At the r²SCAN+rVV10 level, vinyltrimethylsilane adsorbed on α-cristobalite SiO2(101) with 4.9 single silanols per nm² (intact molecule, surface coverage 0.61 nm^-2) shows an E<sub>def</sub>(surface) of 0.06 eV, a molecular deformation energy on adsorption of 0.01 eV, an adsorbate-surface interaction energy relative to the deformed fragments of -0.69 eV and an adsorption energy contribution from nonlocal vdW correlation of -0.32 eV.